First-principles data

Sr₂Hf₃O₈ (space group C2/m) | DFT-r2SCAN | electron mass (at 4° from c): 0.82 m_e | electron mass (along b): 1.3 m_e | electron mass (at 4° from the normal to the bc plane): 2.3 m_e
Sr₂AlSn (space group P2₁/m) | DFT-r2SCAN | reflectance (450 nm): 44 % | reflectance (550 nm): 42 % | reflectance (633 nm): 45 % | reflectance (650 nm): 46 %
SrRu4P12 (space group Im-3) | DFT-r2SCAN | colour CIELAB (L*): 68 | colour CIELAB (a*): -1 | colour CIELAB (b*): -7 | colour CIELAB (C*): 7
Fr₃LaBi₂O₆ (space group P3̄m1) | r2SCAN+rVV10 | nearest neighbours (Bi–O): 2.05 Å | nearest neighbours (La–O): 2.42 Å | nearest neighbours (Fr–O): 3.23 Å
Cs₃TlCo₂Br₈ (space group P3̄m1) | r2SCAN+U+rVV10 shifted to the HSE06 gap | refractive index at long wavelengths: 1.79 | electronic permittivity: 3.19 | refractive index at 589 nm: 1.83 | birefringence at long wavelengths: 0.058 | birefringence at 589 nm: 0.065 | Abbe number: 22
Li2PO2N (space group Cmc21) | DFT-r2SCAN | shear modulus: 63.8 GPa | Young's modulus: 156 GPa | Poisson ratio: 0.23 | density: 2.65 g/cm³ | hydrostatic bulk modulus: 94.2 GPa | universal anisotropy index: 0.46
MgCo2Ge (space group Fm-3m) | DFT-r2SCAN | interband ε2 (3 eV): 8.4 | interband ε2 (5 eV): 9.6
TaMo₇ (space group Immm) | DFT-r2SCAN (remark: metallic, and in good metals electrons carry most of the heat) | bulk over shear modulus: 2.19 | longitudinal sound speed: 6.18 km/s | transverse sound speed: 3.29 km/s | mean sound speed: 3.68 km/s | Debye temperature: 436 K | minimum lattice thermal conductivity: 1.1 W/(m K)
Ca₂AuGa₂ (space group C2/m) | DFT-r2SCAN | permittivity at 633 nm (ε1): -6.4 | permittivity at 633 nm (ε2): 17
AgGaCr₄S₈ (space group F4̄3m) | DFT-r2SCAN | band centre from the valence band top (filled shells, Cr 3d): -2.06 eV | electrons per atom (filled shells, S 3p): 4.7 | band centre from the valence band top (filled shells, S 3p): -3.09 eV
PrCoGe2 (space group Cmcm) | DFT-r2SCAN | formation energy: -0.63 eV per atom
RhGeSe (space group P2₁) | DFT-r2SCAN | electron effective mass: 0.95 electron masses
MnTaWO6 (space group P42nm) | r2SCAN+U | nearest neighbours (W–O): 1.91 Å | nearest neighbours (Ta–O): 1.95 Å | nearest neighbours (Mn–O): 2.09 Å
SrZrSi2O7 (space group C2) | DFT-r2SCAN | r2SCAN gap without the coupling: 5.26 eV
calcium iridate (space group R3̄) | DFT-r2SCAN | states at the Fermi level: 0.079 per eV per atom
C₇H₁₁N₃O₃ (space group P1̄) | r2SCAN+rVV10 | distance to the next valence band: 0.24 eV